Computed values

We ran r2SCAN on LiAlSi2N4 in Pc, No. 7 and found that its volumetric mass density is 3.13 g/cm3, its energy relative to competing phases is 3 meV atom⁻¹ and its cohesive energy per atom is 5.60 eV per atom.
We ran r2SCAN+rVV10 on Li2MgSnSe4 in Pc, No. 7 and found that its net magnetization is 0.00 μB/atom.